DFT results

Q: What does HISS give for a near-interface Ga dangling bond with three N back-bonds at SiO2 on both polar faces of Al0.25Ga0.75N (0.6 Å into the Al0.25Ga0.75N from interface 1, the metal face, (0001), of Al0.25Ga0.75N against SiO2, total charge 0, reaction: among the atoms of Ga-H + NH3, a step that breaks Ga-H, Ga-O and N-H and forms Al-N, Al-H, Ga-O and H-H) (remark: one path at one site in one model; a more direct path may be much lower; the H2 is bound to the site; not checked against measurements)?
A: The energy of the transition state with respect to a lone neutral passivated site and a free NH3 molecule is 0.23 eV.